crystal & symmetry & theory & C44 [GPa] & Poisson's ratio (Hill) & polycrystalline longitudinal elastic wave velocity v_l [km s⁻¹] & polycrystalline shear wave velocity [km s⁻¹] & Debye temperature Θ_D from the average sound velocity [K] \\
\hline
MgCd3Zn2S6 & No. 156 & PET-OMAD-S+D3(BJ) (machine-learned potential) & 15.55 & 0.374 & 4.618 & 2.074 & 249.2 \\